Zn2GaPN4 in I-4, Al on Zn's site, site 2a at 0 0 0 by r2SCAN with HSE06 band edges => (+/0) thermodynamic transition level above the valence band edge 3.84 eV, (+/0) thermodynamic transition level below the conduction band edge 0.04 eV